- Al<sub>6</sub>Ni<sub>4</sub>HfBa in P6/mmm, biaxial ε<sub>∥</sub> = -1.2%, (0001) plane: DFT-PBE mean density of states in a window of roughly ±0.4 eV centred on E<sub>F</sub> 0.570 states/eV per atom
- Sn<sub>2</sub>WZrSe<sub>4</sub>S<sub>4</sub> in C2/m, biaxial ε<sub>∥</sub> = -0.75%, (100) plane: revPBE (remark: doubtful: the average over energy may be far from the value at the Fermi level itself, and can even change the other way) mean density of states in a window of roughly ±0.4 eV centred on E<sub>F</sub> 0.464 states/eV per atom
- NbTiC<sub>2</sub> in P4/mmm: DFT-PBE mean density of states in a window of roughly ±0.4 eV centred on E<sub>F</sub> 0.325 states/eV per atom
- Mo<sub>5</sub>W<sub>2</sub>N<sub>7</sub> in P-6m2, biaxial ε<sub>∥</sub> = +3%, (0001) plane: rev-vdW-DF2 mean density of states in a window of roughly ±0.4 eV centred on E<sub>F</sub> 0.615 states/eV per atom
- TaVO<sub>4</sub> in I4<sub>1</sub>md: DFT-PBEsol mean density of states in a window of roughly ±0.4 eV centred on E<sub>F</sub> 0.356 states/eV per atom, spin polarization ratio near the Fermi energy 93.62 %, maximum local spin moment 1.734 μB
- ReMo<sub>3</sub>S<sub>6</sub>Se<sub>2</sub> in P3m1: GFN1-xTB (tight binding) (remark: doubtful: it relaxed to a cell whose proportions differ from the given one's by over 8%) mean density of states in a window of roughly ±0.4 eV centred on E<sub>F</sub> 0.248 states/eV per atom
- Nb<sub>5</sub>N<sub>6</sub> in P6<sub>3</sub>/mcm, biaxial ε<sub>∥</sub> = +1.5%, (0001) plane: DFT-PBEsol mean density of states in a window of roughly ±0.4 eV centred on E<sub>F</sub> 0.320 states/eV per atom, E<sub>strain</sub> 8.707 meV atom⁻¹, average of the two in-plane principal stresses (tension taken as positive) 8.461 GPa
- MnFePtNi in P4mm: DFT-PBE mean density of states in a window of roughly ±0.4 eV centred on E<sub>F</sub> 0.776 states/eV per atom, maximum local spin moment 3.486 μB
- MoO<sub>2</sub> in Fd-3m: WC mean density of states in a window of roughly ±0.4 eV centred on E<sub>F</sub> 0.666 states/eV per atom
- Fe2Ga in Cmmm: revPBE mean density of states in a window of roughly ±0.4 eV centred on E<sub>F</sub> 0.803 states/eV per atom, maximum local spin moment 1.954 μB
- ZrWS<sub>3</sub>Te in P-6m2: optB88-vdW (remark: doubtful) mean density of states in a window of roughly ±0.4 eV centred on E<sub>F</sub> 0.326 states/eV per atom
- NbTa<sub>6</sub>C<sub>7</sub> in Immm, +1% biaxial strain parallel to (001), zero out-of-plane strain: DFT-PBEsol mean density of states in a window of roughly ±0.4 eV centred on E<sub>F</sub> 0.325 states/eV per atom, E<sub>strain</sub> 5.540 meV atom⁻¹, average of the two in-plane principal stresses (tension taken as positive) 7.915 GPa
- Zr3MoTi4Si8 in Pmm2: revPBE mean density of states in a window of roughly ±0.4 eV centred on E<sub>F</sub> 0.618 states/eV per atom
- Ru<sub>3</sub>O<sub>4</sub> in Fd-3m: LDA+U mean density of states in a window of roughly ±0.4 eV centred on E<sub>F</sub> 1.110 states/eV per atom, spin polarization ratio near the Fermi energy -7.18 %, maximum local spin moment 0.307 μB
- Fe3Co4Ni2Ga3 in P-3m1: DFT (LDA) mean density of states in a window of roughly ±0.4 eV centred on E<sub>F</sub> 0.885 states/eV per atom, spin polarization ratio near the Fermi energy -45.90 %, maximum local spin moment 2.664 μB
- Sn<sub>5</sub>SbAs<sub>6</sub> in Cm, biaxial ε<sub>∥</sub> = +1%, (100) plane: vdW-DF-cx mean density of states in a window of roughly ±0.4 eV centred on E<sub>F</sub> 0.398 states/eV per atom